DFT results

compound, space group, system, method, remark, γ_surf [J m-2], observed
Ca3Pd2 (100), P4/mbm, 15.4 Å thick film, HISS, doubtful: it includes the strain energy of another functional's geometry, 0.75, -
ZrRuCoGa (110), F-43m, 8.6 Å thick film, LDA, doubtful: it includes the strain energy of another functional's geometry, 2.30, -
SrIrBN (100), P4/nmm, 9.4 Å thick film, r2SCAN+SOC, doubtful: it includes the strain energy of another functional's geometry, 1.63, -
Zr2TiAu (110), P4/mmm, 6.6 Å thick film, PBEsol, -, 1.76, -
Co6GaAl5 (010), Cmmm, 18.0 Å thick film, OFR2, doubtful: it includes the strain energy of another functional's geometry, 2.31, -
SrLaIr2Ga2, P-3m1, "(11-20) surface, 4.3 Å film", PBEsol, -, 1.00, -
AlB2-type titanium diboride (10-11), P6/mmm, 6.1 Å thick film, PBEsol, -, 3.48, -
Cd3ZnS3Te, Cm, "(010) surface, 8.3 Å film", PBEsol, -, 0.25, -
ScSbTe (100), I4/mmm, 8.3 Å thick film, r2SCAN, -, 0.52, -
Ti3Al, Pmmn, "(001) surface, 10.1 Å film", EAM (force field), -, 1.33, -
orthorhombic CaVO3 (100), Pnma, 5.3 Å thick film, PBEsol, -, 1.05, -
Fe, Fm-3m, "(001) surface, 3.4 Å film", MEAM (force field), -, 2.30, Fe (Im-3m): mean surface energy = 2 J/m² (rounded value)